DFT results

At the HSE06 ΔSCF on r2SCAN geometries level, aluminum on a lattice site adjacent to zinc on a lattice site (Al_Si–Zn_Si) in c-Si (charge -1, atom: Al with 3 Si at 2.41 Å and 1 Zn at 2.75 Å, part of the defect) (remark: such values missed their lab check, which had only other elements; one k-point can split like atoms by about 0.3 eV; less sure, as charge may have moved towards the hole) shows a core-level Al 2p binding-energy shift (relative to Al on Si's site at charge -1) of 1.07 eV.

According to r2SCAN ΔSCF, the mean line of the regular Ti atoms inside the electrode in a stack of amorphous HfO2 between TiN(111) electrodes with 5.2 more O per nm² (remark: one small model of the interface; the stack has a lower, rebuilt form) has a core-level Ti 2p3/2 binding energy (from the Fermi level, calibrated to one measured line) of 455.21 eV.

At the r2SCAN+rVV10 level, iPrOH adsorbed on fluorinated monoclinic HfO2(-111), with 18.3 F per nm² (molecular adsorption, coverage 0.76 nm⁻²) (remark: the surface is metastable, as it has a lower form; a bond of the surface opens) shows a deformation energy of the surface of 0.72 eV, a deformation energy of the adsorbate of 0.10 eV, an interaction energy of the deformed adsorbate and surface of -2.36 eV and a nonlocal dispersion term of the adsorption energy of -0.35 eV.

At the HSE06 on r2SCAN geometries level, cleavage along the (110) plane of CaF₂ (calcium fluoride) (Fm-3m, No. 225) (fluorite structure, cleaved between atomic layers 1.92 Å apart, both surfaces terminated by Ca and F) (remark: not checked against measurements) shows a relaxed work of separation (both faces together, in the 1×1 cell) of 1.291 J/m².